Crystal  Space group  Case  Theory  Remark  Result
FrVTe₂  No. 15  cesium replacing francium (Cs_Fr), doped with 12.5% cesium  HSE  -  lattice parameter a 8.566 Å; unit-cell edge length b 13.87 Å; c lattice constant 6.348 Å; mean dopant–neighbour distance over the 8 closest atoms 4.101 Å; per-atom volume change ΔV/V0 -0.284 %
MoNi₅  No. 189  tungsten replacing molybdenum (W_Mo), 1-in-6 replacement  HSE  -  DOS within ~0.4 eV of EF 0.628 states/eV per atom
Pd4Au3In2  C2/m  (001) surface, 8.3 Å film  WC  -  calculated energy band gap 0.00 eV
CoPdAu₂Sn₄ (010)  No. 12  6.2 Å slab  GGA-PBEsol  -  DOS within ~0.2 eV of EF 0.547 states/eV per atom
HfCo₄Ga₃  No. 123  -  r²SCAN  -  DOS within ~0.4 eV of EF 0.626 states/eV per atom
Sc₂N (001)  No. 141  11.8 Å slab  r2SCAN+rVV10  -  DOS within ~0.2 eV of EF 0.964 states/eV per atom
Pb8S7Se  Cmmm  I substituting for S (site 2 of 3), 1 in 14  HSE  -  calculated maximum gap around the Fermi energy 0.743 eV; calculated energy gap between occupied and unoccupied states 0.000 eV
TaMn (110)  No. 221  8.6 Å slab  GGA-PBEsol  -  calculated energy band gap 0.00 eV
KInGe₂O₆ (001)  No. 15  5.4 Å slab  HISS  -  EA 4.28 eV
Ca₂IrO₄  No. 65  neutral vacant calcium site (Va_Ca), supercell of 28 atoms  MS-B86bl  -  DOS within ~0.4 eV of EF 0.495 states/eV per atom
CaScCuSe₃  No. 63  lead replacing copper (Pb_Cu), 1-in-6 replacement  SevenNet-0 (machine-learned potential)  -  substitution energy 2.01 eV
Ba₃Sr (112̄0)  No. 187  6.4 Å slab  HSEsol  doubtful: it includes the strain energy of another functional's geometry  surface energy 0.36 J/m²